GGA-PBEsol gives the band of the antisymmetric Si-N stretch of NH bonded to two Si (one mode per cell) at the reacting site after the step N-H* + SiMe3(NMe2) → N-SiMe3* + HNMe2 on NH2-terminated α-cristobalite SiO2(101) (4.9 NH2/nm²) (in-plane cell area of 1.6 nm²) (remark: such values missed their lab check in r2SCAN+rVV10; one of several forms of this termination; the product may have lower forms) a harmonic wavenumber of 948 cm-1. GGA-PBEsol predicts that the band of the scissor of BH2 bonded to two Ge (one mode per cell) at the reacting site after the step BH3(g) + H* → BH2* + H2(g) (at a surface Ge atom next to Ge) on Si(001)(2×1)-H (in-plane cell area of 2.4 nm²) (remark: the product may have lower forms) has a harmonic wavenumber of 1026 cm-1.